DFT results

MgHgS2 [P-4m2] was studied in r2SCAN+rVV10, where its net magnetic moment μ equals 0.0 μB/atom. Within DFT-r2SCAN, rhombohedral Sc₆NpO₁₂(0001) [R3̄] is found to have an ionization potential (IP) of 6.1 eV. orthorhombic CuHg₂InSe₄ [Pmn2₁] was studied in DFT-HSE06, where its calculated minimum direct band gap equals 0.26 eV and its bandgap calculated with spin–orbit coupling (SOC) equals 0.18 eV. Within DFT-r2SCAN, Mg8AgBe7Si16P32 [I-4] (remark: the magnetic order is undecided) is found to have a largest site-resolved magnetic moment of 0.09 Bohr magnetons and a magnetization of 0.01 T. orthorhombic Ba₅P₂O₂ [Ima2] was studied in r2SCAN+rVV10, where its cell volume per atom equals 31 Å^3/atom. Within DFT-r2SCAN, monoclinic ordered Hf₂.₅Zr₀.₅C₂ [C2/m] is found to have a formation energy of -0.8 eV per atom. triclinic Sr₅Mo₂N₇ [P1̄] was studied in DFT-r2SCAN, where its bulk elastic modulus equals 71 GPa. rhombohedral Cu₃InO₆ [R3̄] was studied in DFT-r2SCAN, where its ρ equals 6.01 g/cc, its energy above the lowest-energy combination of other phases equals 238 meV per atom, its cohesion energy equals 3.81 eV per atom and its D(EF) equals 0.19 per eV per atom. tetragonal KMgBi [P4/nmm] was studied in the study of doping limits (r2SCAN, against HSE06's band edges), where its n-type dopability limit below the conduction-band minimum (CBM) equals -0.667 eV and its EF − EV at the p-type doping limit equals -0.61 eV. Within DFT-r2SCAN, the point defect Hᵢ in triclinic Mo₃Cr₂₂Ni₅₀ [P1] is found to have a binding energy of a single interstitial H atom of 0.01 eV, a ΔV on adding one H atom of 2.8 Å^3 and a net cell magnetic moment change ΔM for one added H atom of 0.11 Bohr magnetons. Within DFT-HSE06, orthorhombic Pb₂Bi₂S₅ [Pnma] is found to have a calculated minimum direct band gap of 1.86 eV and a bandgap calculated with spin–orbit coupling (SOC) of 1.17 eV. orthorhombic Sr₂ZnAsP [Pmmn] was studied in DFT-HSE06, where its calculated minimum direct band gap equals 0.78 eV.